Simulation summary

Calculations on hexagonal SnAs (tin monoarsenide) (P6_3/mmc) with r²SCAN+rVV10 yield a calculated density of 5.49 g/cc, an energy relative to the most stable decomposition products of 35 meV atom⁻¹ and a cohesion energy of 3.32 eV per atom.

Calculations on CoRh2O4 (Imma) with r²SCAN+U yield a calculated density of 7.03 g/cc and an energy relative to the most stable decomposition products of 193 meV atom⁻¹.

With r2SCAN meta-GGA, we obtain for tetragonal B4 Ru4 Sc1 (I4_1/acd) a calculated density of 8.13 g/cc, an energy relative to the most stable decomposition products of 61 meV atom⁻¹, a cohesion energy of 6.50 eV per atom and a total DOS at the Fermi energy of 0.80 per eV per atom.

With HSE06 hybrid DFT, we obtain for ReRuOsB6 (Ama2) a calculated density of 11.31 g/cc and an energy relative to the most stable decomposition products of 12 meV atom⁻¹.

With r2SCAN meta-GGA, we obtain for Pb3BiNiNb3O13 (Pc) a calculated density of 7.71 g/cc, an energy relative to the most stable decomposition products of 24 meV atom⁻¹ and a cohesion energy of 5.53 eV per atom.

Calculations on hexagonal La1 Nb3 O6 (P6_322) (no spin) with r2SCAN meta-GGA yield a calculated density of 6.26 g/cc and a cohesion energy of 7.00 eV per atom.

Calculations on rhombohedral Ge4 Se1 Te3 (R3m) with r²SCAN+rVV10 yield a calculated density of 5.98 g/cc, an energy relative to the most stable decomposition products of 45 meV atom⁻¹ and a cohesion energy of 3.37 eV per atom.

With r2SCAN meta-GGA, we obtain for tetragonal B1 Be2 Cu1 S4 (I-4) a calculated density of 3.20 g/cc, an energy relative to the most stable decomposition products of 39 meV atom⁻¹ and a cohesion energy of 4.48 eV per atom.

With r²SCAN+U, we obtain for orthorhombic Ga1 K2 O10 V3 (Pna2_1) a calculated density of 3.30 g/cc and an energy relative to the most stable decomposition products of 15 meV atom⁻¹.

Calculations on cubic Ba3 Cs1 (Fm-3m) with r²SCAN+rVV10 yield a calculated density of 3.20 g/cc, an energy relative to the most stable decomposition products of 141 meV atom⁻¹, a cohesion energy of 1.72 eV per atom and a total DOS at the Fermi energy of 0.97 per eV per atom.

Calculations on orthorhombic Cd1 O4 Sc2 (Pnma) with r2SCAN meta-GGA yield a calculated density of 5.39 g/cc and an energy relative to the most stable decomposition products of 60 meV atom⁻¹.

With r²SCAN+U, we obtain for monoclinic Cu1 Li2 O4 Ti1 (C2/m) a calculated density of 4.02 g/cc.

Calculations on cubic Au3 Sb4 Sc3 (I-43d) with r2SCAN meta-GGA yield a calculated density of 9.01 g/cc, an energy relative to the most stable decomposition products of 47 meV atom⁻¹ and a cohesion energy of 3.94 eV per atom.

With r2SCAN meta-GGA, we obtain for monoclinic C3 Sc1 Zr2 (C2/m) a calculated density of 5.62 g/cc, an energy relative to the most stable decomposition products of 78 meV atom⁻¹, a cohesion energy of 7.16 eV per atom and a total DOS at the Fermi energy of 0.35 per eV per atom.

Calculations on rhombohedral Co5 P1 Si9 (R3m) with r2SCAN meta-GGA yield a calculated density of 5.14 g/cc, an energy relative to the most stable decomposition products of 22 meV atom⁻¹, a cohesion energy of 4.99 eV per atom and a total DOS at the Fermi energy of 0.28 per eV per atom.

Calculations on rhombohedral Cd7 Hg1 S16 (R-3) with r²SCAN+rVV10 yield a calculated density of 4.92 g/cc, an energy relative to the most stable decomposition products of 33 meV atom⁻¹ and a cohesion energy of 2.92 eV per atom.